crystal & symmetry & case & functional & remark & magnetic moment [μB/atom] & measured \\
\hline
VSSe & P-6m2 & on the lattice of NbSSe & PBE+D3(BJ) & - & 0.26 & - \\
CrCl2 & Pnn2 & - & PBEsol & - & 0.00 & - \\
SrRu$_{2}$GeO$_{6}$ & P4/mmm & external pressure of 2 GPa & WC & doubtful & 0.33 & - \\
VNbO$_{4}$ & Cmmm & +3% biaxial strain parallel to (010), zero out-of-plane strain & PBE+rVV10L & - & 0.32 & - \\
K3V3O8 & P-3m1 & - & r2SCAN & - & 0.00 & - \\
CoSi & Pnma & - & PBE & - & 0.13 & - \\
TiCr$_{3}$Se$_{6}$ & R3 & - & rev-vdW-DF2+U & doubtful & 0.24 & - \\
Ba$_{2}$TaRuO$_{6}$ & P4/mmm & -1% uniaxial strain parallel to [100] & r2SCAN & - & 0.11 & - \\
GdYGe$_{2}$ & Amm2 & +0.5% isotropic strain within the (100) plane & PBEsol & - & 1.79 & - \\
CoPtNi & P3m1 & - & optB88-vdW & - & 0.91 & - \\
MnPt3 & P4/mmm & on the lattice of MnZn3 & PBE & - & 0.00 & unstrained MnPt3 (Cu3Au type, Pm-3m): saturation moment per atom 1.03 μB (77 K) \\
Fe$_{4}$Co$_{3}$Ni & Im$\bar{3}$m & - & PBEsol & - & 2.07 & - \\
CoPtNi$_{2}$ & C2/m & - & PBEsol & - & 0.85 & - \\
MnCrTi$_{2}$O$_{6}$ & R3 & - & PBE & not the ground state & 0.73 & - \\
RuRh$_{3}$Co$_{2}$ & C2/m & +1.2% isotropic strain within the (001) plane & PBEsol & - & 0.49 & - \\
CrFePtPd & Pmm2 & +3.38% shear strain between [001] and [010] & r2SCAN & - & 0.00 & - \\